DFT results

Compound  Symmetry  System  experiment  Method  Result
rhombohedral ordered Ga0.5Al0.5N  No. 166  -  -  DFT (r2SCAN)  a-axis length 2.920 Å; c 28.66 Å; mass per unit volume 5.871 g/cm3; mean nearest-neighbor separation 2.056 Å; minimum first-shell distance around Ga 2.086 Å; longest center-to-vertex distance in the Ga coordination polyhedron 2.097 Å
hexagonal BN  -  pressure: 6 GPa  BN (hexagonal, P63/mmc) at ambient pressure: exciton binding energy 130 meV, refractive index 1.8  HSE06+BSE  lowest direct exciton binding energy 0.581 eV; first bright exciton energy E_X 5.337 eV; BSE refractive index at 589 nm 2.251
trigonal CLaN2O2Sc  No. 156  -  -  DFT-PBEsol  static dielectric constant 19.7
tetragonal Ag3Br3INa  No. 123  -  -  hybrid DFT (HSE06)  volume 26.6 A^3/atom
zinc-blende InN  -  +1.6% (001) biaxial strain  -  DFT-PBEsol  lowest optical phonon frequency at Γ (imaginary shown as negative) 432.4 cm^-1
trigonal Be5CdTe6  No. 157  -  -  DFT (LDA)  theoretical E_gap 1.89 eV
tetragonal Pt2ScSn  No. 139  -  -  DFT-PBEsol  DOS within ~0.2 eV of E_F 0.503 states/eV per atom; mean magnitude of the group velocity on the Fermi surface 6.070 10⁵ m/s; elastic stiffness constant C11 212.2 GPa; elastic stiffness constant C12 109.0 GPa; elastic stiffness constant C13 162.0 GPa; elastic stiffness constant C33 173.3 GPa
tetragonal As3Be4Na  No. 123  -  -  GW (G0W0@HSE06)  theoretical E_g (direct) 1.770 eV